Task: estimate the r2SCAN on HSE06 geometries result for Al on Ga's site next to Mg on Ga's site in β-Ga2O3 (C2/m) (charge 0, spin 1/2, on the Ga site with 6 O at a mean 2.00 Å and the Ga site with 6 O at a mean 2.00 Å, about C1 symmetry, nucleus: Ga with 4 O at 1.81 to 1.93 Å, 1.93 Å from the atom with the most spin) (remark: the isotropic part lacks core polarization; in a test radical the isotropic part was over 25% off the all-electron value).
Answer: isotropic ⁶⁹Ga hyperfine coupling a -71.8 MHz and axial ⁶⁹Ga hyperfine coupling b (A∥ = a + 2b) 1.87 MHz

Task: estimate the r2SCAN on HSE06 geometries result for an interstitial W atom in gallium nitride (charge +2, spin 1, about Cs symmetry, nucleus: Ga with 4 N at 1.89 to 2.05 Å and 1 Ga at 2.62 Å, 3.25 Å from the atom with the most spin, mean of 2 alike) (remark: the isotropic part lacks core polarization; in a test radical the isotropic part was over 25% off the all-electron value).
Answer: isotropic ⁶⁹Ga hyperfine coupling a 38.2 MHz and axial ⁶⁹Ga hyperfine coupling b (A∥ = a + 2b) 1.65 MHz

Q: What does HSE06 give for an interstitial H atom adjacent to a substitutional Sn impurity at the Ga site in gallium arsenide (charge +1, spin 1/2, about C3v symmetry, nucleus: Ga with 4 As at 2.44 to 2.48 Å and 1 H at 2.74 Å, 4.1 Å from the atom with the most spin, mean of 3 alike) (remark: this charge is never the stable one; the isotropic part lacks core polarization)?
A: The isotropic ⁶⁹Ga hyperfine coupling a is 67.0 MHz and the axial ⁶⁹Ga hyperfine coupling b (A∥ = a + 2b) is 3.18 MHz.

Q: What does HSE06 give for a P-on-Ga antisite in gallium phosphide (charge +1, spin 1/2, about C3v symmetry, nucleus: Ga with 4 P at 2.36 to 2.37 Å, 9.86 Å from the atom with the most spin, mean of 3 alike) (remark: the isotropic part lacks core polarization)?
A: The isotropic ⁶⁹Ga hyperfine coupling a is 16.0 MHz and the axial ⁶⁹Ga hyperfine coupling b (A∥ = a + 2b) is 0.72 MHz.